First-principles data

O vacancy with Mg in place of Hf beside it near the interface of monoclinic HfO2(001) on amorphous SiO2, 0.2 Å into the monoclinic HfO2 from interface 1 / HSE06 hybrid DFT (remark: one site in one model) / net spin moment (charge state 0): 0.00 μB
an N vacancy near the interface of pseudomorphic Al0.5Ga0.5N on GaN(0001), 6.1 Å into the Al0.5Ga0.5N from interface 1, the Ga face, (0001), of GaN against Al0.5Ga0.5N, at a site bonded to 2 Al + 2 Ga / HSE06 hybrid DFT (remark: one site in one model) / net spin moment (charge state -1): 0.00 μB / shortest distance across the vacancy, Al-Ga (charge state -1): 2.72 Å
oxygen interstitial close to the amorphous Al2O3/amorphous InGaZnO4 interface, 4.4 Å into the amorphous InGaZnO4 from interface 1, bonded to 2 O at charge +2, bonded to 2 Ga + 1 Zn at charge -2 / HSE06 hybrid DFT (remark: one site in one model; its depth differs with its charge) / net spin moment (charge state +1): 1 μB / length of the O atom's shortest bond, to O (charge state +1): 1.298 Å / intrinsic atomic orbital (IAO) charge of the O atom (charge state +1): -0.22 e / largest Hirshfeld spin of one atom, on O (charge state +1): 0.49 μB
interstitial Cu atom in the vicinity of the SiO2/Si3N4 interface, 0.5 Å into the amorphous SiO2 from interface 2, bonded to 2 N + 2 O at charge +2, bonded to 1 N + 1 O + 2 Si at charge -1 / HSE06 hybrid DFT (remark: one site in one model) / net spin moment (charge state +2): 1 μB / length of the Cu atom's shortest bond, to N (charge state +2): 1.944 Å / intrinsic atomic orbital (IAO) charge of the Cu atom (charge state +2): 1.23 e / largest Hirshfeld spin of one atom, on Cu (charge state +2): 0.62 μB